* stibnite (antimony sulfide): PBEsol+D3(BJ) (remark: doubtful: it includes the strain energy of another functional's geometry) ΔH<sub>f</sub> -0.42 eV/atom; vs observed: formation enthalpy -151.4 kJ/mol (stibnite, 298.15 K)
* Mn<sub>6</sub>BSi<sub>2</sub> (No. 189): DFT-PBEsol atomic volume 10.4 Å^3/atom